Simulation summary

Calculations on neutral indium on the aluminum site (InAl) (site 2 of 7) in InAl7P6As2 [Cm, monoclinic] (32-atom host supercell, chemical potentials taken from the elemental phases) with r²SCAN yield a ΔEf of 0.8 eV.
With HSE06, we obtain for Al substituting for Pt in Sc4RhPt2Pd [R-3m] (1 in 8) a DOS near EF (about ±0.4 eV) of 0.435 states/eV per atom.
With HSE06, we obtain for a two-dimensional crystal of ScOBr a calculated widest band gap in the vicinity of the Fermi level of 4.764 eV and a calculated E_LUMO − E_HOMO of 4.764 eV.
Calculations on W3Si4 [I4/mmm, tetragonal] with rev-vdW-DF2 yield a DOS near EF (about ±0.4 eV) of 0.211 states/eV per atom.
With optB88-vdW, we obtain for Pt substituting for Mg in MgO [Fm-3m] (1 in 27) a total spin moment ms of the cell of 1.999 μ_B and a maximum site-projected spin moment of 1.262 μ_B.
With GGA-PBEsol, we obtain for a neutral Zr vacancy (site 3 of 3) in Zr5Ru6Al [Immm] (24-atom cell) a DOS near EF (about ±0.4 eV) of 0.588 states/eV per atom.
With GGA-PBEsol, we obtain for a two-dimensional crystal of V2CdBr6 an electron affinity χ of 3.6 eV.
With r²SCAN, we obtain for Nb3Ru [Fm-3m, cubic] a lattice parameter a of 6.431 Å.
With r²SCAN, we obtain for tantalum-site titanium (TiTa) (site 1 of 2) in Ta4AlB10 [P6/mmm, hexagonal] (x_Ti = 25%) a lattice parameter a of 3.048 Å, a lattice constant c of 16.59 Å, an average nearest-neighbor distance at the 12-coordinate dopant site of 2.391 Å and a lattice volume change on a per-atom basis of -1.404 %.
With r²SCAN, we obtain for a neutral iron vacancy defect (VFe) (site 2 of 3) in Fe5Pt6Ni [Cmmm, orthorhombic] (36-atom host supercell, chemical potentials taken from the elemental phases) a ΔEf of 1.4 eV.
Calculations on a (11-20) slab of Ge3Si2C [P3m1, trigonal] (7.3 Å slab) with GAM (remark: doubtful: it includes the strain energy of another functional's geometry) yield a surface formation energy of 0.3 J/m2.
With LDA, we obtain for Mg2AuSn [P4/mmm, tetragonal] a DOS near EF (about ±0.4 eV) of 0.336 states/eV per atom.
With r²SCAN, we obtain for a (100) slab of Ra2ZrO4 [I4/mmm, tetragonal] (10.5 Å slab) a VBM depth below vacuum of 3.6 eV.
With LDA, we obtain for a sheet of SiS [Cmc21] (1 layer) a VBM depth below vacuum of 5.1 eV.
Calculations on InGa4PAs4 [Imm2, orthorhombic] with GGA-PBEsol yield an average volume per atom of 23 Å³ per atom.
With BEEF-vdW, we obtain for a (11-20) slab of CdHg3Se2Te2 [R3m, rhombohedral] (4.5 Å slab) a VBM depth below vacuum of 5.5 eV.
Calculations on the (11-20) surface of SrMgPdAg [R3m] (11.5 Å film) with HSE06 yield a work function Φ of 3.2 eV.
With LDA, we obtain for a (10-10) slab of Fe6Co5Ni [P-3m1, trigonal] (10.3 Å slab) a magnetic moment of 2.1 Bohr magnetons per atom.
Calculations on the (001) surface of MgS [P42/mnm] (10.2 Å film) with vdW-DF-cx (remark: doubtful: it includes the strain energy of another functional's geometry) yield a surface formation energy of 0.8 J/m2.
With GGA-PBEsol, we obtain for Ti5Co7 [P-3m1] (remark: without LO-TO splitting) a highest-frequency Γ mode without LO–TO splitting of 378 1/cm.
Calculations on calcium-site potassium (KCa) in infinite-layer CaCuO2 (substituted fraction x = 1/8) with r²SCAN yield a substitutional energy of 4.2 eV.
With LDA, we obtain for a (010) slab of Ag2HgGeSSe3 [Cm, monoclinic] (16.6 Å slab) a calculated bandgap of 0.4 eV.
With r²SCAN, we obtain for a neutral Cu vacancy (next to 6 Al and 6 Cu) in Ag2Cu2Al3 [R3m] (28-atom cell, from the pure elements) a ΔEf of 0.9 eV.
With GGA-PBEsol, we obtain for a neutral Ir vacancy in ScTiIrCo [F-43m] (32-atom cell) a DOS near EF (about ±0.4 eV) of 0.693 states/eV per atom, a spin polarisation in the vicinity of the Fermi level of 16.94 %, a total spin moment ms of the cell of 4.981 μ_B and a maximum site-projected spin moment of 1.018 μ_B.
Calculations on 1T-HfSe2 [P-3m1] with r²SCAN+D3(BJ) yield an average volume per atom of 25 Å³ per atom.
Calculations on HgSb2 [I41/amd, tetragonal] with HSE12s yield a calculated bandgap of 0.0 eV.
With GGA-PBEsol, we obtain for the neutral germanium self-interstitial (Ge_i) in SnGe5Si8 [R3m, rhombohedral] (42-atom host supercell, chemical potentials taken from the elemental phases) a ΔEf of 2.0 eV.
Calculations on a (010) slab of NaSO2Br [P21/m, monoclinic] (11.0 Å slab) with r²SCAN yield a surface formation energy of 0.1 J/m2.
With r²SCAN+D3(BJ), we obtain for Ta substituting for Hf in HfZrTiTe6 [P3m1] (1 in 4) a DOS near EF (about ±0.4 eV) of 0.381 states/eV per atom.
Calculations on the (110) surface of PbSn2SSe2 [I4/mmm] (8.9 Å film) with HSE06 yield an electron affinity χ of 3.5 eV.
With BEEF-vdW, we obtain for Fe2Ir [C2/m, monoclinic] a magnetic moment of 2.0 Bohr magnetons per atom.
Calculations on SrCa3Zn2 [P4mm, tetragonal] with GGA-PBEsol yield a formation energy from the elements of -0.1 eV atom⁻¹.